DFT results

According to HSE06-D3(BJ)//r2SCAN+rVV10, the reaction O-Sn(NMe2)3* + OH → O-Sn(NMe2)2(NMeCH2)* + H2O (hydrogen abstraction by a radical; following O-H* + Sn(NMe2)4 → O-Sn(NMe2)3* + HNMe2; the grafted Sn is bonded to one O of the surface) on α-cristobalite SiO<sub>2</sub>(101) with 4.9 Q3 silanols (single Si-OH) per nm² (A = 1.63 nm² per surface cell) (remark: not checked against measurements; depends on whether the radical takes a hydrogen bond) has a transition-state energy relative to the separated reactants of -1.24 eV and a reverse activation energy from the adsorbed products of 0.43 eV.
According to optB88-vdW//r2SCAN+rVV10, the reaction Mo(C6H6)2 → C12H11Mo* + H* (by C-H scission) on bare (110) face of tungsten (A = 1.13 nm² per cell) (remark: r2SCAN+rVV10 missed its lab check on barriers; a structure isn't fully relaxed; crowded by its periodic images) has a transition-state energy relative to the separated reactants of -2.86 eV.
At the optB88-vdW//r2SCAN+rVV10 level, the reaction Ru(EtCp)* + H2 → RuH(EtCp)* + H* (with that H on an atom that held the fragment) on β-Si3N4(0001) with 6.0 OH and 6.0 NH per nm², carrying the product of O-H* + Ru(EtCp)2 → O-Ru(EtCp)* + EtCpH (A = 1.50 nm² per cell) (remark: not checked against measurements; the slab has a lower form) shows a transition-state energy relative to the separated reactants of 0.64 eV and an energy of the adsorbed products relative to the separated reactants of 0.02 eV.
At the optB88-vdW//r2SCAN+rVV10 level, the reaction O-H* + MoO2Cl2 → O-MoO2Cl* + HCl at a full inhibitor layer of aniline (bound by aniline + OH* → C6H6N* + H2O; 4.5 per nm²), less one molecule per cell, on amorphous Al<sub>2</sub>O<sub>3</sub> with 7.2×10¹⁴ OH/cm² (A = 1.11 nm² per cell) (remark: not checked against measurements; from a constrained structure, not a true saddle; one patch of a glass that a learned potential made; the slab has a lower form) shows a transition-state energy relative to the separated reactants of -0.06 eV and a surface reaction barrier starting from the adsorbed state of 0.62 eV.
At the optB88-vdW//r2SCAN+rVV10 level, the reaction Ru(tmm)(CO)3 → C7H5O3Ru* + H* (by C-H scission; Ru(tmm)(CO)3 = tricarbonyl(trimethylenemethane)ruthenium) at a full inhibitor layer of 1,3-dimethylimidazol-2-ylidene (bound by IMe → C5H7N2* + ½ H2; 3.8 per nm²), less one molecule per cell, on bare (0001) face of ruthenium (A = 1.57 nm² per cell) (remark: not checked against measurements; the top may be a constrained point on the way into the layer) shows a transition-state energy relative to the separated reactants of 0.19 eV and a ΔE<sub>TS</sub>, inhibited minus uninhibited surface, each at its best site of 2.91 eV.